| Formula | Space group | experimental value | Functional | Formation energy [eV per atom] |
|---|---|---|---|---|
| Hf2Ni2Pt | P4/mbm | - | DFT (r2SCAN) | -0.8 |
| CeIrSi | P213 | - | DFT (r2SCAN) | -1.0 |
| Ca2MgNi3As4 | P-4m2 | - | DFT (r2SCAN) | -0.7 |
| K2LiGaSb2 | Ibam | - | r2SCAN+rVV10 | -0.6 |
| Pt8Ag | I4/mmm | - | DFT (r2SCAN) | 0.0 |
| Ce4PuS10 | I4/m | - | DFT (r2SCAN) | -2.0 |
| Zn2InSb2 | P-3m1 | - | r2SCAN+rVV10 | 0.0 |
| ordered Ta1.5Nb0.5GeC | P3m1 | - | DFT (r2SCAN) | -0.6 |
| ScZrMnSi2 | C2/m | - | DFT (r2SCAN) | -0.8 |
| AuI (gold(I) iodide) | P4_2/ncm | formation enthalpy = 0.2 kcal/mol, or 0.0043 eV/atom (298 K) | r2SCAN+rVV10 | 0.0 |
| Cs4InBr6 | P4/mnc | - | r2SCAN+rVV10 | -1.7 |
| Rb3K2InCl6 | C2/m | - | r2SCAN+rVV10 | -2.0 |
| LaY5Mg6 | Cmmm | - | DFT (r2SCAN) | -0.1 |
| Sr2Cu16Zn | R3m | - | DFT (r2SCAN) | 0.0 |
| ScMg4Rh5 | P4/mmm | - | DFT (r2SCAN) | -0.6 |
| Hf2ZrCo | P4/mmm | - | DFT (r2SCAN) | -0.2 |
| Mn6TaO12 | R-3 | - | r2SCAN+U | -2.1 |
| Sc2Cu6Al | P-3m1 | - | DFT (r2SCAN) | -0.2 |
| MgMn2Au4Al | P4/mmm | - | DFT (r2SCAN) | -0.4 |
| C16H13BrOS | Cc | - | r2SCAN+rVV10 | 0.0 |
| UCmO4 | R-3m | - | r2SCAN+U | -3.7 |
| Sc2Pd3In5 | Cmc21 | - | DFT (r2SCAN) | -0.6 |
| Nd3NiGaSe7 | P6_3 | - | DFT (r2SCAN) | -1.6 |
| La2IrPd | Amm2 | - | DFT (r2SCAN) | -0.8 |
| Ho3Cu4Sn4 | C2/m | - | DFT (r2SCAN) | -0.6 |
| RbNi3(CO3)4 | R32 | - | r2SCAN+U | -1.5 |
| Ce8TiS17 | C2/m | - | DFT (r2SCAN) | -2.1 |
| Hf5TaRu4 | P4/mmm | - | DFT (r2SCAN) | -0.7 |
| Sr2Rh3Bi4 | Fmmm | - | r2SCAN+rVV10 | -0.5 |
| Li4BiRhO6 | C2 | - | DFT (r2SCAN) | -1.6 |
| Na8PbSi6O18 | R-3m | - | DFT (r2SCAN) | -2.5 |
| AcGaOS2 | Pbcm | - | DFT (r2SCAN) | -2.2 |